First-principles data

Ba2Mn2OSe2F2 in I4/mmm, non-spin-polarized; DFT-PBE; energy difference ΔE with respect to the ferromagnetically initialised state 1635 meV per Mn atom
Na2MnCl4 in Pbam, non-spin-polarized; DFT (r2SCAN) (remark: doubtful: it includes the strain energy of another functional's geometry); energy difference ΔE with respect to the ferromagnetically initialised state 3515 meV per Mn atom